First-principles data

Ge9Se16F4 (I-4), (100) surface
functional: band alignment in G0W0 (on r²SCAN's bands)
G0W0 ionization potential of the most stable surface: 7.27 eV
EA (G0W0): 4.17 eV

(110)-oriented B2 SrO surface
functional: band alignment in G0W0 (on r²SCAN's bands)
remark: a learned potential puts a cut that couldn't be used 0.70 J/m² lower; the crystal distorts in a learned potential
G0W0 ionization potential of the most stable surface: 4.77 eV
one-shot GW electron affinity at the most stable facet: -0.29 eV
lab value: SrO (Fm-3m): electron affinity = 1 eV

(100)-oriented Cs12HfSiTe2F16 surface (P4/mmm, No. 123)
functional: band alignment in G0W0 (on r²SCAN's bands)
remark: the crystal distorts in a learned potential
G0W0 ionization potential of the most stable surface: 3.38 eV
EA (G0W0): -1.22 eV

Ba2SrTeO6 (I4/m), (001) surface
functional: band alignment in G0W0 (on r²SCAN's bands)
remark: from the mean of two faces 0.5 eV apart; about 1.5 eV more on a face of like energy
G0W0 ionization potential of the most stable surface: 6.14 eV
one-shot GW electron affinity at the most stable facet: -0.03 eV

RbLi2Sc3O6 (P63/mmc), (0001) surface
functional: band alignment in G0W0 (on r²SCAN's bands)
G0W0 ionization potential of the most stable surface: 2.41 eV
EA (G0W0): -3.81 eV

InGaSeS2 (P-3m1), (0001) surface
functional: band alignment in G0W0 (on r²SCAN's bands)
remark: about 1.8 eV more on a face of like energy
G0W0 ionization potential of the most stable surface: 6.30 eV
EA (G0W0): 4.10 eV

(001)-oriented RbClO4 surface (I4_1/amd, No. 141)
functional: band alignment in G0W0 (on r²SCAN's bands)
G0W0 ionization potential of the most stable surface: 9.63 eV
one-shot GW electron affinity at the most stable facet: -0.25 eV

CsGaTi2O6 (Immm), (010) surface
functional: band alignment in G0W0 (on r²SCAN's bands)
G0W0 ionization potential of the most stable surface: 4.45 eV
one-shot GW electron affinity at the most stable facet: -0.84 eV

(10-10)-oriented wadeite-type K2Si4O9 surface
functional: band alignment in G0W0 (on r²SCAN's bands)
remark: a learned potential puts a cut that couldn't be used 0.23 J/m² lower
G0W0 ionization potential of the most stable surface: 8.61 eV
one-shot GW electron affinity at the most stable facet: 0.27 eV

Y2Zr2O7 (Fd-3m), (211) surface
functional: band alignment in G0W0 (on r²SCAN's bands)
remark: a learned potential puts a cut that couldn't be used 0.28 J/m² lower
G0W0 ionization potential of the most stable surface: 6.33 eV
EA (G0W0): 1.41 eV

(010)-oriented SnGeS4 surface (Pban, No. 50)
functional: band alignment in G0W0 (on r²SCAN's bands)
G0W0 ionization potential of the most stable surface: 7.15 eV
EA (G0W0): 4.66 eV

(001)-oriented CsLiBa2Th4N3F13 surface (Cmmm, No. 65)
functional: band alignment in G0W0 (on r²SCAN's bands)
G0W0 ionization potential of the most stable surface: 2.46 eV
EA (G0W0): -2.21 eV

(10-14)-oriented KYO2 surface (R-3m, No. 166)
functional: band alignment in G0W0 (on r²SCAN's bands)
G0W0 ionization potential of the most stable surface: 5.77 eV
EA (G0W0): -0.78 eV

(11-24)-oriented Rb4Y2CdHfO8 surface (P312, No. 149)
functional: band alignment in G0W0 (on r²SCAN's bands)
remark: about 0.5 eV less on a face of like energy; a learned potential puts a cut that couldn't be used 0.16 J/m² lower
G0W0 ionization potential of the most stable surface: 5.92 eV
EA (G0W0): 0.64 eV

Ca3GeO4(O2) (Pnma), (100) surface
functional: band alignment in G0W0 (on r²SCAN's bands)
G0W0 ionization potential of the most stable surface: 5.00 eV
one-shot GW electron affinity at the most stable facet: -1.07 eV

NaGeSiN3 (P21), (001) surface
functional: band alignment in G0W0 (on r²SCAN's bands)
G0W0 ionization potential of the most stable surface: 6.04 eV
one-shot GW electron affinity at the most stable facet: 0.49 eV

(001)-oriented Rb4NaY2TaO8 surface (Cmce, No. 64)
functional: band alignment in G0W0 (on r²SCAN's bands)
G0W0 ionization potential of the most stable surface: 2.64 eV
EA (G0W0): -2.78 eV

(010)-oriented NaAlSi2N4 surface (Pc, No. 7)
functional: band alignment in G0W0 (on r²SCAN's bands)
G0W0 ionization potential of the most stable surface: 6.00 eV
one-shot GW electron affinity at the most stable facet: 0.46 eV